Compound; Case; Method; Remark; Smallest In-S separation for In atoms having 4 neighbors [Å]; max d(In-S) for CN(In) = 4 [Å]; Smallest In-S separation for In atoms having 6 neighbors [Å]; max d(In-S) for CN(In) = 6 [Å]
In2S3 (monolayer, structure type α-In2Se3); biaxial strain ε = -1%, relaxation started from a polar configuration, tetrahedrally coordinated metal below and octahedrally coordinated metal above; r2SCAN+rVV10; "not checked against measurements; another form is lower than the polar one"; 2.38; 2.50; 2.53; 2.75